Calculated properties

VW₃P₈ (Cm); r²SCAN (remark: metallic, and in good metals electrons carry most of the heat); ratio of bulk modulus to shear modulus: 1.45; longitudinal elastic wave velocity (v_l): 6.60 km/s; v_t: 3.95 km/s; Debye sound velocity v_D: 4.38 km/s; Θ_D: 535 K; glass limit of κ_lat: 1.4 W m-1 K-1
magnesium tellurite (Pnma); r²SCAN; electric field gradient V_zz at Mg: 1.80 ×10²¹ V/m²; EFG asymmetry parameter η at the Mg site: 0.12; modulus of the magnesium nuclear quadrupole coupling e²Qq/h: 8.65 MHz; highest pure quadrupole resonance frequency of magnesium: 2.59 MHz; electric field gradient V_zz at Te: -47.4 ×10²¹ V/m²; EFG asymmetry parameter η at the Te site: 0.19
Hf2ZrGa2 (P4/mbm); r²SCAN; mean atomic volume: 19 Å3/atom
Zn₂MnO₃ (Cc); r2SCAN+U; ratio of bulk modulus to shear modulus: 4.03; longitudinal elastic wave velocity (v_l): 5.92 km/s; v_t: 2.56 km/s; Debye sound velocity v_D: 2.89 km/s; Θ_D: 373 K; glass limit of κ_lat: 1.2 W m-1 K-1